MnSbS2Br (space group C2/m), Cr substituting for Mn (next to 4 Br and 2 S), 16.7% Cr
functional: GGA-PBEsol
remark: doubtful: the moment doesn't fit the electron count, so bands are partly filled on this k-mesh
M_tot per cell: 28.71 Bohr magnetons
largest on-site spin moment: 4.301 Bohr magnetons

thortveitite-type O₇Si₂Y₂, ruthenium substitutional on silicon, 25% Ru
functional: HSE06
unit cell dimension a: 6.794 angstrom
b-axis length: 9.068 angstrom
cell length c: 4.878 angstrom
mean distance between the dopant and its 4 nearest neighbours: 1.880 angstrom
relative change in volume per atom: 2.905 %

As₆Bi₂Sn₃ (space group #8)
functional: r²SCAN
remark: doubtful: this method may have relaxed the cell to another structure than the given one
DOS near EF (about ±0.4 eV): 0.236 states/eV per atom

LaMgSi₂ (space group #141), (110) face, 6.0 Å film
functional: r2SCAN+SOC
remark: doubtful: it includes the strain energy of another functional's geometry
surface energy per unit area: 1.06 J m⁻²

C54 TiGe2 (space group Fddd), (010) surface, 6.4 Å film
functional: GGA-PBEsol
electron work function: 4.65 eV

Au₆GaMg₅ (space group #71), (001) face, 6.9 Å film
functional: GGA-PBEsol
surface energy per unit area: 0.98 J m⁻²

Ti4NbAl11 (space group P4mm)
functional: r²SCAN
DOS near EF (about ±0.4 eV): 0.400 states/eV per atom

BaCaZn (space group P4/nmm), (110) surface, 8.1 Å film
functional: r2SCAN+SOC
DOS near EF (about ±0.2 eV): 1.007 states/eV per atom

Ba₁₀Bi₄O₃ (space group #139), silicon substitutional on bismuth (9-fold site), 1 in 8
functional: r²SCAN
unit cell dimension a: 5.390 angstrom
cell length c: 40.27 angstrom
mean distance between the dopant and its 9 nearest neighbours: 3.606 angstrom
relative change in volume per atom: -0.232 %

B₆Ba (space group #221), (311) face, 3.8 Å film
functional: HSE06
VBM depth below vacuum: 3.37 eV

GeO₈SiSnZr (space group #119)
functional: evGW0@r2SCAN
calculated bandgap energy: 5.58 eV

K₂S₅Sn₂ (space group #15), arsenic substitutional on sulfur (site 1 of 3), 1 in 20
functional: HSE06
remark: doubtful
calculated largest energy gap near the Fermi level: 1.503 eV
lab value: undoped K2S5Sn2 (monoclinic, C2/c): band gap = 2.36 eV

AuGaTe3 (space group P-1)
functional: mTASK
remark: doubtful: the gap is so narrow that the bands may be crossed or inverted
calculated bandgap energy: 0.11 eV

AlIn₂Sr₂ (space group #12), (001) face, 10.5 Å film
functional: r²SCAN
electron work function: 2.94 eV

Ga₃In₄Sb₇ (space group #8), neutral missing gallium atom (site 1 of 3), 42-atom cell, from the pure elements
functional: LDA
remark: doubtful: it includes the strain energy of another functional's geometry
E_f: 2.45 eV

Pb₆SnTe₇ (space group #148), phosphorus substitutional on tellurium (next to 5 Pb and 1 Sn), 1 in 14
functional: rVV10
remark: doubtful: it includes the strain energy of another functional's geometry
substitution energy E_sub: 1.32 eV